- FeAuZn (P4/nmm), (101) surface, 11.3 Å film: DFT (r2SCAN) work function φ 4.3 eV
- MoMn2B4(100) slab (Immm, #71), 7.5 Å film: hybrid DFT (HSE06) (remark: doubtful) work function φ 4.9 eV
- ScZr5Rh6(010) slab (Cmmm, #65), 20.7 Å film: mBEEF work function φ 4.0 eV
- TaW6, (10-10) film, about 10 Å thick ({541} on the underlying cubic axes), with Re for the outermost W: optB88-vdW work function φ 4.8 eV
- ScIrGa2, (110) film, about 8 Å thick (on the ordered crystal's own axes), with Mg for the outermost Sc: DFT (LDA) work function φ 4.1 eV
- ordered Hf0.5Zr1.5N(010) slab (Amm2, #38), 11.4 Å film: DFT-PBEsol work function φ 3.4 eV
- Cu2MoBr6 (R-3, #148), two-dimensional structure, 2 layers: r2SCAN+rVV10 work function φ 6.0 eV
- Ta3WMn2, film with its surfaces parallel to the (101) planes, about 12 Å thick ({310} on the underlying cubic axes): hybrid DFT (HSE06) (remark: doubtful: the result may owe much to the strain of another method's geometry) work function φ 4.2 eV
- AuGa(11-20) slab (P6_3/mmc, #194), 9.6 Å film: DFT-PBEsol work function φ 4.5 eV
- Sc3Rh2PdGa3(10-10) slab (P-62m, #189), 18.6 Å film: hybrid DFT (HSE06) work function φ 3.9 eV
- HfTiCu(110) slab (I4mm, #107), 10.7 Å film: AM05 work function φ 3.3 eV
- YZr4N4(001) slab (I4/m, #87), 6.8 Å film: hybrid DFT (HSE06) work function φ 2.2 eV